Calculated properties

Compound  Symmetry  Method  Result
SnSe, doped with 10^18.85 cm⁻³ Na, grown at 440 °C with anion share 1  -  VASP (PBEsol with hybrid band edges)  log10 p (cm^-3) 18.99; log10 of the compensating charge concentration in cm⁻³ 13.4; dopant chemical potential relative to saturation -0.297 eV
thorium nickel silicide ThNiSi  #109  r2SCAN+rVV10  ΔEf -0.83 eV atom⁻¹